[r2SCAN ΔSCF on r2SCAN+rVV10 geometries] TiO2(101) (anatase, clean surface), surface Ti atom (bonded to 5 O, and to Cl of the adsorbate; 0.7 Å below the adsorbate-free surface's top heavy atom) beside reacted SiH2Cl2 (split into ClH2Si (on O and Ti) and Cl (on Ti)), areal coverage of 0.86 per square nanometer (remark: its lab check passed, but had no case like this; other products may be lower; less sure, as electrons probably drifted into a level that the hole pulls down; less sure for a transition metal in a compound): Ti 2p3/2 CLS relative to the substrate component = 0.14 eV, final-state contribution to the Ti 2p3/2 core-level shift relative to the substrate peak = -0.01 eV